aqueous-phase H₂PO₄⁻ attack cleaving the Ti–N linkage of the Ti(OH)₃-NHTi(OH)₃ cluster representing an oxidized titanium nitride surface, with 3 extra explicit water molecules and 1 M etchant, route where the new group first attaches to the metal | ωB97M-V/C-PCM//B3LYP-D4 (remark: this method missed its lab check; includes the metal's uptake of water; the metal may hold too few waters; forms with a further bridge, which can be much lower, were left out) | Gibbs energy of the reactant complex relative to the separated reactants (25 °C) -46.3 kJ/mol | Gibbs energy of the first transition state relative to the separated reactants (Ti-O forms, 25 °C) -32.4 kJ/mol | Gibbs energy of the first intermediate relative to the separated reactants (with the bond whole and a new group other than water on the metal, 25 °C) -90.6 kJ/mol | Gibbs energy of the second transition state relative to the separated reactants (Ti-O forms, 25 °C) -50.7 kJ/mol | Gibbs energy of the second intermediate relative to the separated reactants (with the bond whole and a new group other than water on the metal, 25 °C) -87.6 kJ/mol | Gibbs energy of the third transition state relative to the separated reactants (Ti-N breaks, 25 °C) -59.1 kJ/mol
4H-silicon carbide [P6₃mc], vanadium on the Si site complexed with a missing C atom, 4H polytype, charge +2, spin 1/2, on the hexagonal site of C and the quasi-cubic site of Si, about Cs symmetry, nucleus: Si with 4 C at 1.87 to 1.89 Å, 3.11 Å from the atom with the most spin, mean of 2 alike | DD-PBE0 on HSE06 geometries (remark: the isotropic part lacks core polarization) | isotropic ²⁹Si hyperfine coupling a -18.6 MHz | axial ²⁹Si hyperfine coupling b (A∥ = a + 2b) -1.42 MHz
wurtzite AlN [P63mc], Hf on Al's site next to Hf on Al's site, charge -1, spin 1/2, about Cs symmetry, nucleus: Al with 4 N at 1.86 to 1.90 Å, 3.14 Å from the atom with the most spin, mean of 2 alike | HSE06 | quadrupole coupling eQVzz/h of ²⁷Al 1.24 MHz | field-gradient asymmetry η 0.89 | net spin on the atom (in its Voronoi cell) 0.003 electrons | net s spin on the atom (in its PAW sphere) 0.001 electrons | net d spin on the atom (in its PAW sphere) 0.001 electrons
bare β-Ga2O3(010), band of the antisymmetric Si-C stretch of CH3 bonded to Si (mixed with the rock of CH3 bonded to Si; one mode per cell) at the reacting site after the step SiMe3(NMe2) → SiMe3* + NMe2*, 1.4 nm² cell | r²SCAN+rVV10 (remark: the product may have lower forms) | mean length of the stretching bonds 1.867 Å | Cartesian force constant between the bond's two atoms (along the bond) 14.7 eV/Å² | share of the named motion in the band 59 %
initially bare rutile TiO2(110), after replacing 1.7 O per nm² by S, reaction O(surface) + 1/2 S2(g) → S(surface) + 1/2 O2(g), cell area 1.15 nm² | rev-vdW-DF2//r²SCAN+rVV10 (remark: not checked against measurements; sensitive to the slab's thickness) | mean reaction energy (from zero up to this coverage) 2.33 eV
non-crystalline Ga-Zn oxide of metal composition Ga:Zn = 1:1, Ga atom (bonded to 4 O; 3.95 Å from the defect) at an O vacancy holding one H (charge +1; as H on metal; the missing O was bonded to 1 Ga and 2 Zn; nearest metals Ga at 1.7 Å, Zn at 2.0 Å, Zn at 2.2 Å, Zn at 2.9 Å and Zn at 3.8 Å) | LAK on r²SCAN geometries (remark: such values missed their lab check; a learned potential made the glass) | quadrupole coupling C_Q of ⁷¹Ga 13.9 MHz
ordered Mg₀.₅Zn₀.₅Se [P4̄m2], Ruᵢ, chemically ordered alloy | DD-RSH-CAM (remark: a lower state may be missing; this method missed its lab check) | highest stable charge 2 e | lowest stable charge 0.00 e
β-Si3N4(0001) with 6.0 NH2 and 6.0 NH per nm², etch step (*N)2(*NH)Si(NH2) + HF(g) + HF(g) → (*N)(*NH)SiF(NH2) + *NH + HF(g) (HF breaking the Si-N back bond (to *N), with a second HF as the proton's relay), 1.50 nm² cell | ωB97M-V//r²SCAN+rVV10 (remark: r2SCAN+rVV10 missed its lab check on barriers; a better way to the gas may need less; a higher saddle may lie on the way; the saddle covers only a later part of the step) | overall barrier (largest rise from any state to a later one, desorption included) 2.04 eV
unsupported 6-cation-layer ZrO₂ (1̄11) slab cleaved from the monoclinic P21/c phase, unpassivated slab, 1 substitutional Ta at Zr and 1 substitutional N at O per 44 Å² in-plane cell, dopants in the second cation plane from the surface | PBEsol on r²SCAN+rVV10 geometries (remark: not checked against measurements) | solution energy (taking up monoclinic TaON and giving off monoclinic ZrO2) 0.299 eV per Ta | change on doping in the vacuum-level step (face near the dopants minus far face) 0.11 eV
Ru(101̄0) with 1.1 O/nm² on the terrace, etch step *Ru + *O → RuO(g) (the Ru is an adatom, and takes O from the terrace), cell area 0.92 nm² | rev-vdW-DF2//r²SCAN+rVV10 (remark: not checked against measurements; a structure isn't fully relaxed; its electronic state is in doubt; r2SCAN+rVV10's magnetism here may be an artefact; the open-shell product is less sure) | desorption energy of the gaseous product 6.51 eV
molybdenum volume diffusion in crystalline fcc iridium | RPBE (remark: the same calculation in r2SCAN missed its lab check) | energy of the substitutional Mo above the most stable state of Mo there 0.00 eV | energy of the pair of substitutional Mo and a vacancy on Ir sites above the most stable state of Mo there 1.51 eV
the aqueous cleavage of the Si-N bond of Si(OH)3-NHSiH3 (a cluster model of silicon nitride) by water, no further explicit waters, etchant at 1 mol/L, direct path with no adduct | ωB97M-V/SMD//B3LYP-D4 (remark: this method missed its lab check; the change with temperature is unreliable; ωB97M-V's Si-N barriers are far below those from measured etch rates) | Gibbs energy barrier at 80 °C (largest rise from the reactants or any minimum reached first) 128.2 kJ/mol | log10 of the Eyring rate per bond in s⁻¹ (80 °C, in pure water) -6.1 | Gibbs energy barrier at 160 °C (largest rise from the reactants or any minimum reached first) 135.1 kJ/mol | log10 of the Eyring rate per bond in s⁻¹ (160 °C, in pure water) -3.3
shorted MIM capacitor with a wurtzite AlN(0001) dielectric and Cr(001) electrodes, 8 cation planes thick, bcc Cr strained to fit the film, abrupt single-domain model, planes counted from the interface that the polarization points away from | r²SCAN+rVV10 (remark: not checked against measurements) | out-of-plane polar cation-anion offset in cation plane 1 0.57 Å | out-of-plane polar cation-anion offset in cation plane 2 0.58 Å | out-of-plane polar cation-anion offset in cation plane 3 0.59 Å | out-of-plane polar cation-anion offset in cation plane 4 0.59 Å | out-of-plane polar cation-anion offset in cation plane 5 0.59 Å | out-of-plane polar cation-anion offset in cation plane 6 0.59 Å
single O vacancy in the near-interface region of an amorphous SiO₂/(2̄01)-oriented β-Ga₂O₃ structure, 6.1 Å into the β-Ga2O3 from interface 2, at a site bonded to 4 Ga, Fermi level at the VBM of β-Ga2O3, against O2 molecules | HSE06 (remark: one site in one model; not converged with the cell's size; an unsure charge correction; not checked against measurements) | formation energy (charge +2) -1.73 eV
adsorbed AlH(CH₃)₂Cl → adsorbed Al(CH₃)₂Cl + adsorbed H on η2-CuAl(001) with Al/Cu termination, lattice axes labelled so that b < c < a | optB88-vdW//rev-vdW-DF2 (remark: this method puts whole depositions too far uphill) | reaction energy (each species adsorbed separately) 0.10 eV
cubic indium oxide, Cr_In, charge +2, spin 1/2, on the In site with 6 O at a mean 2.19 Å, about C2 symmetry, nucleus: In with 6 O at 2.09 to 2.37 Å, 3.86 Å from the atom with the most spin, mean of 2 alike | PBEsol on HSE06 geometries (remark: the isotropic part lacks core polarization) | isotropic ¹¹⁵In hyperfine coupling a 29.7 MHz | axial ¹¹⁵In hyperfine coupling b (A∥ = a + 2b) 0.83 MHz
gaseous BH2(OMe), name: methoxyborane | binary-encounter-Bethe (BEB) theory on G0W0 levels//ωB97X-D3(BJ) (remark: not checked against measurements) | total electron-impact ionization cross section at 100 eV 7.00 Å² | total electron-impact ionization cross section at 200 eV 5.68 Å² | total electron-impact ionization cross section at 500 eV 3.39 Å² | total electron-impact ionization cross section at 1000 eV 2.07 Å²
zinc-blende GaAs [F-43m], N on As's site next to Si on Ga's site, charge 0, spin 1/2, about Cs symmetry, nucleus: Ga with 4 As at 2.45 to 2.48 Å, 6.7 Å from the atom with the most spin, mean of 2 alike | HSE06 (remark: this charge is never the stable one; probably depends on the cell's size; rough, as it's sensitive to the k-mesh; the isotropic part lacks core polarization) | isotropic ⁶⁹Ga hyperfine coupling a 104 MHz | axial ⁶⁹Ga hyperfine coupling b (A∥ = a + 2b) 1.80 MHz
amorphous SiBCN (hydrogen content 8 at.%, cell composition Si₂₈B₂₄N₅₄C₈H₁₀), one NO molecule, saddle-point configuration at one amorphous cell's bottleneck, nearest atom 1.73 Å from the bottleneck center in the gas-free matrix, minimum penetrant–matrix distance O–H 2.03 Å | r²SCAN+rVV10 (remark: the glass is a bond-switching model; the search can miss sites where the gas takes an electron or reacts; for the intact gas, which may also react with the glass; what the saddle joins is unconfirmed; the barrier is only a lower bound for its path; the top is approximate, as no saddle converged) | Bader charge of the molecule -0.13 e | share of the free molecule's spin that stays on it 0.90 | bond length in the molecule 1.169 Å | largest displacement of an atom of the glass 0.47 Å | strain energy of the glass 0.16 eV
diamond cubic silicon [Fd3̄m], nearest-neighbor Ge_Si–Fᵢ pair, spin magnetic moments of 1 and 0 μB in charge states 0 and -1, respectively, metastable in charge state -1 | r2SCAN (remark: one charge is never the lowest (negative U); it has rearranged away from the named sites; the pair isn't bound at some charges; one charge would lose its carrier to a band; from an extrapolated curve; such values missed their lab check) | relaxation energy (charge -1, from the geometry of charge 0) 0.06 eV | Huang Rhys factor (charge -1, from the geometry of charge 0) 5.5
subsurface interstitial Cl under the Al/Ru-terminated RuAl(110) surface, 1.3 Cl atoms/nm², most stable site 2.15 to 4.3 Å deep | rev-vdW-DF2 (remark: metastable, as a structure with a displaced host atom lies lower) | largest displacement of a host atom 1.09 Å | strain energy of the host lattice 3.15 eV
Hf₀.₅Zr₀.₅O₂ in the tetragonal P42/nmc phase with S at an anion-site fraction of 6.25%, relaxed lattice parameters and positions (zero stress), one Hf₁₆Zr₁₆O₆₀S₄ SQS, no configurational averaging | PBEsol (remark: the same calculation in r2SCAN+rVV10 missed its lab check; the tetragonal cell is distorted, and is tetragonal only on average) | energy relative to the polar Pca21 phase 48.4 meV per formula unit
interstitial H near the interface of Al2O3 on cation-terminated In0.5Ga0.5As(001), 4.3 Å into the In0.5Ga0.5As from interface 1, the upper cation-terminated (001) face of In0.5Ga0.5As against Al2O3, bonded to 1 As at charge +1, bonded to 1 Ga at charge -1 | HSE06 (remark: one site in one model; shallow levels aren't counted; its depth differs with its charge) | stable charge across the gap of In0.5Ga0.5As 1 e
wurtzite zinc oxide, nearest-neighbor N_O–Na_Zn pair, charge +4, C1 symmetry, local vibrational mode: the 2nd highest of 5 found about its light atoms, mainly a stretch of O-N | RPBE at r²SCAN's lattice (remark: its lab check passed, but had no case like this; further local modes may be missing) | harmonic wavenumber 1206 cm-1
hydroxylated hexagonal La₂O₃(0001) surface at a coverage of 10.0 OH nm⁻², surface O atom (bonded to 3 La, and to W of the adsorbate; 0.7 Å below the adsorbate-free surface's top heavy atom) beside the adsorbed product of the step O-H* + WF6 → O-WF5* + HF, 0.83 nm⁻² coverage | r²SCAN ΔSCF on r²SCAN+rVV10 geometries (remark: its lab check passed, but had no case like this; one of several forms of this termination; the surface is metastable, as it has a lower form; the product may have lower forms; a little less sure, as it converged slowly) | core-level O 1s binding energy (from the vacuum level of the adsorbate-free surface, calibrated to one measured line) 533.96 eV
amorphous In-Ga oxide (In:Ga = 1:5), O atom (bonded to 3 Ga; 3.43 Å from the defect) at interstitial H (charge -1; as a hydroxyl; nearest metals Ga at 2.6 Å, In at 2.7 Å, Ga at 2.8 Å, Ga at 3.1 Å and Ga at 3.2 Å) | LAK on r²SCAN geometries (remark: such values missed their lab check; a learned potential made the glass; metals trap two of the electrons, and in HSE06 such forms are almost never as stable as charge +1; includes a lasting rearrangement of the glass) | quadrupole coupling C_Q of ¹⁷O 5.94 MHz
a regular Si-O bond near the interface of HfO2/SiO2 on Si(110), 1.0 Å into the amorphous SiO2 from interface 1, the upper (110) face of Si against SiO2, total charge 0, reaction: among the atoms of Si-O + H2O, a step that breaks O-H and forms O-H, O-Hf and Si-O | r²SCAN + transition-state theory with a kT/h prefactor (remark: one path at one site in one model; a more direct path may be much lower; may include a change elsewhere in the stack; not checked against measurements) | log10 of the zero-point-corrected forward rate per second (at 125 °C) 5.5 | log10 of the zero-point-corrected forward rate per second (at 400 °C) 8.8 | log10 of the zero-point-corrected reverse rate per second (at 125 °C) 10.0 | log10 of the zero-point-corrected reverse rate per second (at 400 °C) 11.4
α-cristobalite SiO₂(101) with 4.9 NH₂ per 100 Å², etch step (*O)3Si(NH2) + HCl(g) → (*O)3SiCl + NH3(g) (HCl replacing NH2), in-plane cell area of 1.63 nm² | r²SCAN+rVV10 (remark: the surface is metastable, as it has a lower form) | zero-point correction to the reaction energy (from the separated reactants to the separated products) 0.07 eV
amorphous InGaZnO4, Ga atom (bonded to 4 O; 3.42 Å from the defect) at an O vacancy with one H 2.7 Å away (charge -1; as H on metal; the missing O was bonded to 1 In and 3 Zn; the metals nearest to the vacant site are In at 1.4 Å, Zn at 2.2 Å, Zn at 2.4 Å, Zn at 3.0 Å and In at 3.2 Å) | LAK on r²SCAN geometries (remark: such values missed their lab check; a learned potential made the glass; metals trap two of the electrons, and in HSE06 such forms are almost never as stable as charge +1; includes a lasting rearrangement of the glass) | quadrupole coupling C_Q of ⁷¹Ga 9.5 MHz
rhombohedral BaTiO3 [R3m], In on Ti's site | r²SCAN with HSE06 band edges (remark: the host's gap is unsure; the carriers probably lie mostly on the host's atoms; set by a bond between the host's own atoms, which hardly bind the guest; this method missed its lab check) | transition level above valence band (+1/-1) 0.39 eV | transition level below conduction band (+1/-1) 3.57 eV
the aqueous cleavage of the Si-O bond of SiF3-OSi(OH)3 (a cluster model of SiO2) by HF, 4 further explicit waters, etchant at 1 mol/L, associative path | ωB97M-V/C-PCM//B3LYP-D4 (remark: this method missed its lab check; the change with temperature is unreliable) | log10 of the Eyring rate per bond in s⁻¹ (80 °C, 1 mol/L of etchant) 5.8
SiO₂/Si₀.₇₅Ge₀.₂₅(110) strained to Si, Si dangling bond (backed by three Si, a centre of the Pb family) near the interface, 0.9 Å into the Si0.75Ge0.25 from interface 1, total charge 0, reaction: Si-H + H2O → Si-OH + H2 | r²SCAN+rVV10 (remark: one path at one site in one model; not checked against measurements) | energy of the initial state relative to the neutral passivated site alone and H2O in the gas -0.43 eV | energy of the transition state relative to the neutral passivated site alone and H2O in the gas 1.09 eV | energy of the final state relative to the neutral passivated site alone and H2O in the gas -0.79 eV